At the r2SCAN+rVV10 level, Cd2SCl2(0001) (P-3m1) shows an ionisation energy I at the semilocal level of 7.14 eV and a semilocal EA of 4.72 eV.
According to r2SCAN+rVV10, TiWO5(100) (C2/m) has an ionisation energy I at the semilocal level of 9.17 eV and a semilocal EA of 7.12 eV.
According to r2SCAN+rVV10, HgZn5O6(10-10) (P31m) has an ionisation energy I at the semilocal level of 6.03 eV and a semilocal EA of 5.71 eV.
At the r2SCAN+rVV10 level, ordered SnSe1.5S0.5(001) (Pmmn) (remark: about 0.4 eV more on a face of like energy) shows an ionisation energy I at the semilocal level of 5.58 eV and a semilocal EA of 4.99 eV.
According to r2SCAN+rVV10, the (001) surface of Pb2UO5 (C2/c) (against: water) has an ionisation energy I at the semilocal level of 5.62 eV and a semilocal EA of 3.83 eV.
According to r2SCAN+rVV10, NaLaSi2Te2O12(0001) (P312) has an ionisation energy I at the semilocal level of 6.54 eV and a semilocal EA of 2.41 eV.
According to r2SCAN+rVV10, a (110) slab of cadmium fluoride (CdF2) (P4_2/mnm) has an ionisation energy I at the semilocal level of 8.80 eV and a semilocal EA of 5.31 eV. As measured, CdF2 (Fm-3m) has an ionisation energy of 11.7 eV (photoemission threshold, UPS). As measured, CdF2 (fluorite, Fm-3m) has an electron affinity of 4 eV (single crystal, photoemission yield).
According to r2SCAN+rVV10, the (100) surface of PrLuO3 (Pnma) (against: Si) (remark: 4f levels left out) has an ionisation energy I at the semilocal level of 5.75 eV and a semilocal EA of 0.78 eV.
At the r²SCAN level, Ra3BaSrO(O2)4(001) (P4/nmm) (atoms: as cut) shows an ionisation energy I at the semilocal level of 4.31 eV and a semilocal EA of 1.38 eV.
According to r²SCAN, Ca2HfO4(111) (Pbam) has an ionisation energy I at the semilocal level of 5.24 eV and a semilocal EA of 0.88 eV.
According to r2SCAN+rVV10, ordered W0.5Mo0.5S2(001) (Pnma) (against: TiO2) has an ionisation energy I at the semilocal level of 5.40 eV and a semilocal EA of 4.37 eV.
According to r2SCAN+rVV10, the (0001) surface of LiTlBaMg(PO4)2(SO4) (P-3) has an ionisation energy I at the semilocal level of 7.37 eV and a semilocal EA of 4.92 eV.
At the r2SCAN+rVV10 level, ordered In0.5Ga0.5F3(01-15) (R-3) shows an ionisation energy I at the semilocal level of 11.25 eV and a semilocal EA of 5.72 eV.
According to r2SCAN+rVV10, the (110) surface of LiInTe2 (I-42d) (against: water) has an ionisation energy I at the semilocal level of 5.78 eV and a semilocal EA of 3.69 eV.
According to r2SCAN+rVV10, PtBr2F2(100) (P2_1/c) has an ionisation energy I at the semilocal level of 8.14 eV and a semilocal EA of 6.66 eV.
At the r2SCAN+rVV10 level, ScSbO4(11-1) (P2/c) shows an ionisation energy I at the semilocal level of 7.90 eV and a semilocal EA of 4.22 eV.
According to r2SCAN+rVV10, CrB6O12(0001) (R-3) has an ionisation energy I at the semilocal level of 8.15 eV and a semilocal EA of 6.62 eV.
At the r²SCAN level, MgHfTa2O8(010) (C2/c) (against: SiC) shows an ionisation energy I at the semilocal level of 7.65 eV and a semilocal EA of 2.84 eV.
According to r2SCAN+rVV10, Li2HgBr4(311) (Fd-3m) has an ionisation energy I at the semilocal level of 7.36 eV and a semilocal EA of 5.20 eV.
At the r2SCAN+rVV10 level, the (201) surface of Cs2MgGeSe4 (P42/nnm) (remark: about 0.3 eV more on a face of like energy) shows an ionisation energy I at the semilocal level of 4.49 eV and a semilocal EA of 3.42 eV.
According to r2SCAN+rVV10, Ga2AlGe3As3O18(0001) (P312) (against: Si) has an ionisation energy I at the semilocal level of 9.59 eV and a semilocal EA of 6.70 eV.
According to r2SCAN+rVV10, Sn(SO4)F2(001) (P4/n) has an ionisation energy I at the semilocal level of 10.37 eV and a semilocal EA of 5.07 eV.
According to r2SCAN+rVV10, Na2SrTeI2(010) (Ibam) (against: InP) has an ionisation energy I at the semilocal level of 5.04 eV and a semilocal EA of 1.86 eV.
At the r²SCAN level, a (10-12) slab of AcO(NO3) (P-62c) shows an ionisation energy I at the semilocal level of 5.38 eV and a semilocal EA of 3.78 eV.